α-cristobalite SiO₂(101) surface with OSiMe3 and OH densities of 2.4 and 2.4 nm⁻², reaction O-H* + ZnEt2 → O-ZnEt* + C2H6 (first ligand exchange), computational cell spanning 1.63 nm^2 by HSE06-D3(BJ)//r²SCAN+rVV10 (remark: r2SCAN+rVV10 missed its lab check on barriers) -> Ea (from the adsorbed state) 0.91 eV, TS energy relative to isolated reactants 0.19 eV, back-reaction barrier from the surface-bound products 1.82 eV, overall ΔE‡ including the desorption step (greatest rise from any state to any that follows it) 0.91 eV